GFN1-xTB (tight binding) predicts that ZrTi$_{5}$N$_{6}$ [#164] has a volume of 9.3 Å3/atom.

PBEsol predicts that ZnAl$_{2}$SnN$_{4}$ [#6] has a formation energy from the elements of -0.69 eV/atom.

HISS predicts that LaCu2Ge2 [I4/mmm] has a calculated electronic band gap of 0.00 eV.

PET-OMat-S (machine-learned potential) predicts that ordered PbHf$_{0.5}$Zr$_{0.5}$O$_{3}$ [#1] has a volume of 14.7 Å3/atom.